NiPd2Fe (space group P4/mmm) (-1% biaxial strain in the (001) plane) was studied in DFT (PBEsol), where its lattice strain perpendicular to the (001) planes equals 1.210 %.
Mg3NbAu4 (space group #123) (+1% biaxial strain in the (001) plane) was studied in r2SCAN meta-GGA, where its lattice strain perpendicular to the (001) planes equals -1.403 %.
neptunium (Np) (space group #129) (+2% biaxial strain in the (001) plane) was studied in r2SCAN meta-GGA, where its lattice strain perpendicular to the (001) planes equals -1.831 %.
Within r2SCAN meta-GGA, Sc3TaCo4 (space group #123) (-1% biaxial strain in the (001) plane) is found to have a lattice strain perpendicular to the (001) planes of 1.208 %.
Fe2CrCSn (space group #123) (+1% biaxial strain in the (001) plane) was studied in DFT (PBEsol), where its lattice strain perpendicular to the (001) planes equals -0.430 %.
Within r2SCAN meta-GGA, YGe2 (space group #141) (+1% biaxial strain in the (001) plane) is found to have a lattice strain perpendicular to the (001) planes of -0.684 %.
La4PSe3 (space group #139) (+0.75% biaxial strain in the (001) plane) was studied in r2SCAN meta-GGA, where its lattice strain perpendicular to the (001) planes equals -0.186 %.
Ti3Fe2Pd (space group #123) (+1% biaxial strain in the (001) plane) was studied in r2SCAN meta-GGA, where its lattice strain perpendicular to the (001) planes equals -1.007 %.